| crystal | symmetry | system | method | maximum PF/τ at 300 K with a Seebeck coefficient of at least 100 μV/K in magnitude [×10¹⁰ W/(m K² s)] |
|---|---|---|---|---|
| Ba4ZrTi3O12 | I4mm | electrons | HSE06 + SOC | 7.3 |